First-principles data

| Compound | System | Method | Remark | Energy of the transition state less that on the clean surface, both relative to the gas [eV] |
|---|---|---|---|---|
| Co(CH2CHCH2)(CO)3* → Co(CH2CHCH)(CO)3* + H* on Si-terminated CoSi2(111) with 16.1 Si/nm² preadsorbed | surface cell area 1.49 nm² | r2SCAN+rVV10//rev-vdW-DF2 | the same calculation in rev-vdW-DF2 missed its lab check on clean surfaces' barriers; the barrier may be too low, as DFT didn't follow the whole path; it binds differently on the clean surface | 0.36 |